Simulation summary

Calculations on V_O near the interfaces of a HfO2/SiO2 bilayer on Si(110) (0.4 Å into the amorphous SiO2 from interface 3, the second interface of SiO2 with HfO2, total charge 0, reaction: Si-Si + H2 → Si-H + H-Si) with RPBE (remark: one path at one site in one model; the reactants have a lower arrangement; not checked against measurements) yield a forward barrier of 2.05 eV and a reaction energy (final less initial state) of -0.25 eV.
Calculations on a regular Al-O bond near the interface of Al2SiO5 on GaN(0001) (1.1 Å into the amorphous Al2SiO5 from interface 2, the N face, (000-1), of GaN against Al2SiO5, total charge 0, reaction: Al-O + H2 → Al-H + H-O) with r²SCAN+rVV10 (remark: one path at one site in one model; the bonds that change differ from those named; not checked against measurements) yield a forward barrier of 1.28 eV.
With DFT (r2SCAN), we obtain for a regular O atom near the interface of nitrided SiO2 on the polar faces of 4H-SiC (0.6 Å into the amorphous SiO2 from interface 2, the C face, (000-1), of 4H-SiC against nitrided SiO2, total charge +1, reaction: H in a bond of the channel → H on the interface's O) (remark: one path at one site in one model; not checked against measurements) a forward barrier of 1.32 eV, a reverse barrier of 2.24 eV and a reaction energy (final less initial state) of -0.92 eV.
Calculations on a Ga dangling bond (backed by three N) near the interface of HfO2 on GaN(0001) (0.7 Å into the GaN from interface 1, the Ga face, (0001), of GaN against HfO2, total charge 0, reaction: Ga-H + H2O → Ga-OH + H2) with RPBE (remark: one path at one site in one model; not checked against measurements) yield a forward barrier of 1.13 eV, a reverse barrier of 1.10 eV and a reaction energy (final less initial state) of 0.03 eV.
With DFT (r2SCAN), we obtain for a Ge-centred dangling bond with Si₂Ge back-bonds near the SiO2/Si0.5Ge0.5(001) interface with Si0.5Ge0.5 at its own relaxed lattice constant (0.5 Å into the Si0.5Ge0.5 from interface 2, total charge 0, reaction: Ge-H → bare Ge + H in a nearby bond) (remark: one path at one site in one model; more than one step, with one saddle converged; the same calculation in HSE06 missed its lab check) a forward barrier of 2.19 eV.
With HISS, we obtain for the •Ga≡N3 defect near the interface of SiO2 on polar-face GaN (0.7 Å into the GaN from interface 1, the Ga face, (0001), of GaN against SiO2, total charge 0, reaction: among the atoms of Ga-H + HF, a step that breaks Ga-H and F-H and forms Ga-F, Ga-H and H-H) (remark: one path at one site in one model; a more direct path may be much lower; an end point may not be fully relaxed; the path dips below its start; not checked against measurements) a forward barrier of 0.20 eV.
Calculations on a Si dangling-bond defect with O_3 back-bonding near the interface of nitrided SiO2 on Si0.75Ge0.25(110) under strain to Si (6.1 Å into the amorphous SiO2 from interface 1, total charge 0, reaction: Si• + HF → Si-F + H) with r²SCAN+rVV10 (remark: one path at one site in one model; the released atom ends up bonded, not free; the reactants have a lower arrangement; not checked against measurements) yield a forward barrier of 0.84 eV and a reaction energy (final less initial state) of -1.75 eV.
With LC-ωPBE, we obtain for Ge dangling bond back-bonded to two Ge and one O near the GeO2/Ge(001) interface (0.9 Å into the Ge from interface 1, total charge 0, reaction: Ge• + NH3 → Ge-NH2 + H) (remark: one path at one site in one model; the dangling bond's spin starts on another atom; the bonds that change differ from those named; the released atom ends up bonded, not free; not checked against measurements) a forward barrier of 1.84 eV, a reverse barrier of 0.63 eV and a reaction energy (final less initial state) of 1.22 eV.
Calculations on an O vacancy near the interface of SiO2 on Si(001) (model 3) (5.7 Å into the amorphous SiO2 from interface 1, total charge 0, reaction: Si-Si + H2O → Si-OH + H-Si) with r²SCAN+rVV10 (remark: one path at one site in one model; not checked against measurements) yield a forward barrier of 1.35 eV, a reverse barrier of 3.10 eV and a reaction energy (final less initial state) of -1.75 eV.
With hybrid DFT (HSE06), we obtain for regular O site near the interface between amorphous In2O3 and amorphous HfO2 on top of it (0.0 Å into the amorphous HfO2 from interface 1, total charge +1, reaction: O-H → H on another O, sought towards the channel's middle) (remark: one path at one site in one model; the top is that of the reactants' approach, before the bond breaks; not checked against measurements) a forward barrier of 0.15 eV and a reverse barrier of 0.81 eV.
Calculations on a Ge dangling bond backed by two Ge atoms and one Si atom near the interface of SiO2 on Si0.25Ge0.75(001) at its own lattice constant (0.5 Å into the Si0.25Ge0.75 from interface 2, total charge 0, reaction: Ge• + NH3 → Ge-NH2 + H) with HISS (remark: one path at one site in one model; the bonds that change differ from those named; the released atom ends up bonded, not free; an end point may not be fully relaxed; the reactants have a lower arrangement; not checked against measurements) yield a forward barrier of 1.15 eV and a reaction energy (final less initial state) of 0.51 eV.
With HISS, we obtain for a Si dangling bond (backed by three Si) near the interface of HfO2 on Si(001) (0.7 Å into the Si from interface 2, the lower (001) face of Si against HfO2, total charge 0, reaction: Si-H → bare Si + H on a nearby anion) (remark: one path at one site in one model; the same calculation in HSE06 missed its lab check) a forward barrier of 1.46 eV.
With DFT (r2SCAN), we obtain for the •Ga≡As3 defect near the Al2O3/In0.5Ga0.5As(110) interface (1.2 Å into the In0.5Ga0.5As from interface 1, the upper (110) face of In0.5Ga0.5As against Al2O3, total charge 0, reaction: Ga-H + H′2 → Ga-H′ + HH′) (remark: one path at one site in one model; not checked against measurements) a forward barrier of 0.70 eV, a reverse barrier of 1.18 eV and a reaction energy (final less initial state) of -0.48 eV.
With HISS, we obtain for an N vacancy near the SiO2/polar-Al0.25Ga0.75N interfaces (3.9 Å into the Al0.25Ga0.75N from interface 1, the metal face, (0001), of Al0.25Ga0.75N against SiO2, total charge +2, reaction: H in the N vacancy → the vacancy + H on a nearby anion) (remark: one path at one site in one model; not checked against measurements) a forward barrier of 2.38 eV.
With HSE06+D3(BJ), we obtain for a native O atom near the a-Al2O3/SnO(001) interface (1.5 Å into the amorphous Al2O3 from interface 2, total charge +1, reaction: O-H → H on another O, sought towards the channel's middle) (remark: one path at one site in one model; not checked against measurements) a forward barrier of 1.61 eV, a reverse barrier of 1.78 eV and a reaction energy (final less initial state) of -0.18 eV.
With LC-ωPBE, we obtain for an O vacancy near the interface of amorphous SiO2 on single-layer MoS2 (4.5 Å into the amorphous SiO2 from interface 1, total charge 0, reaction: Si-Si + a free H atom → Si• + H-Si, or a bridge of H) (remark: one path at one site in one model; may include a change elsewhere in the stack; the start is hardly a minimum; not checked against measurements) a forward barrier of 0.01 eV and a reaction energy (final less initial state) of -0.79 eV.
With RPBE, we obtain for a regular Ge-O bond near the HfO2/Ge(001) interface (0.0 Å into the Ge from interface 1, the upper (001) face of Ge against HfO2, total charge 0, reaction: Ge-O + H2 → Ge-H + H-O) (remark: one path at one site in one model; the bonds that change differ from those named; an end point may not be fully relaxed; not checked against measurements) a forward barrier of 1.57 eV, a reverse barrier of 1.50 eV and a reaction energy (final less initial state) of 0.07 eV.
Calculations on an O vacancy near the interface of amorphous Al2O3 on β-Ga2O3(-201) (1.0 Å into the amorphous Al2O3 from interface 2, total charge 0, reaction: the O vacancy + H2 → 2 H on its cations) with RPBE (remark: one path at one site in one model; not checked against measurements) yield a forward barrier of 0.98 eV, a reverse barrier of 2.52 eV and a reaction energy (final less initial state) of -1.55 eV.
With DFT (r2SCAN), we obtain for V_O near the orthorhombic Hf0.5Zr0.5O2(100)/amorphous Al2O3 interface (2.3 Å into the amorphous Al2O3 from interface 1, total charge 0, reaction: the O vacancy + H2 → 2 H on its cations) (remark: one path at one site in one model; not checked against measurements) a forward barrier of 0.82 eV, a reverse barrier of 2.09 eV and a reaction energy (final less initial state) of -1.26 eV.
With RPBE, we obtain for V_O defect in the interface region of Si4O5N2 on Si(001) (4.7 Å into the amorphous Si4O5N2 from interface 1, total charge 0, reaction: among the atoms of Si-Si + HF, a step that breaks F-H and forms Si-H and Si-F) (remark: one path at one site in one model; a more direct path may be much lower; the start is hardly a minimum; may include a change elsewhere in the stack; the reactants have a lower arrangement; no saddle lies above both ends; not checked against measurements) a forward barrier of 0.00 eV.
Calculations on an O vacancy near the interface of amorphous Al2O3 on amorphous SiO2 (0.5 Å into the amorphous SiO2 from interface 1, total charge +2, reaction: H in the O vacancy + H on a nearby anion → the vacancy + H2) with DFT (r2SCAN) (remark: one path at one site in one model; an end point may not be fully relaxed; not checked against measurements) yield a forward barrier of 1.48 eV.
With HISS, we obtain for V_O near the Al2O3/GaAs(001) interface (As-terminated GaAs) (2.2 Å into the amorphous Al2O3 from interface 1, the upper As-terminated (001) face of GaAs against Al2O3, total charge +1, reaction: H in the O vacancy → the vacancy + H on a nearby anion) (remark: one path at one site in one model; an end point may not be fully relaxed; more than one step, with one saddle converged; not checked against measurements) a forward barrier of 2.26 eV and a reverse barrier of 0.50 eV.
Calculations on O vacancy in the vicinity of the a-Al2O3/a-ZrO2 interface (5.4 Å into the amorphous ZrO2 from interface 1, total charge 0, reaction: the O vacancy + H2 → 2 H on its cations) with r²SCAN+rVV10 (remark: one path at one site in one model; the start was held apart, and is no minimum; the H2 is bound to the site; a doubtful saddle; no saddle lies above both ends; the climb out of an intermediate well exceeds this barrier; more than one step, with one saddle converged; not checked against measurements) yield a forward barrier of 0.00 eV.
Calculations on an O vacancy near the monoclinic-HfO2(001)/amorphous-SiO2 interface (1.7 Å into the monoclinic HfO2 from interface 2, total charge +1, reaction: H in the O vacancy → the vacancy + H on a nearby anion) with DFT (r2SCAN) (remark: one path at one site in one model; not checked against measurements) yield a forward barrier of 2.79 eV, a reverse barrier of 0.71 eV and a reaction energy (final less initial state) of 2.08 eV.
Calculations on a non-defective O atom near the interface of amorphous SiO2 on β-Ga2O3(-201) (1.0 Å into the β-Ga2O3 from interface 1, total charge +1, reaction: O-H → H on another O, sought towards the channel's middle) with HISS (remark: one path at one site in one model; not checked against measurements) yield a forward barrier of 1.96 eV, a reverse barrier of 1.93 eV and a reaction energy (final less initial state) of 0.03 eV.